| crystal | symmetry | theory | elastic shear modulus [GPa] | E-modulus [GPa] |
|---|---|---|---|---|
| Rh2B | Pbcn | r2SCAN | 46 | 130 |
| Na2HgSiS4 | I-4 | r2SCAN+rVV10 | 8 | 21 |
| Pd4Au6Po4Te7 | C2/m | r2SCAN+rVV10 | 15 | 41 |
| Pd5Au7 | C2/m | r2SCAN | 44 | 121 |